Calculated properties

| compound | symmetry | system | method | magnetization M [Bohr magnetons per atom] |
|---|---|---|---|---|
| MnIr2 | Cmmm, no. 65 | uniaxial strain ∥ [010]: +2.4% | LDA (VWN) | 0.79 |
| Ca4Mn4Sn3Ge | I4mm | on the lattice of Sr4Mn4Sn3Ge | hybrid DFT (HSE06) | 1.60 |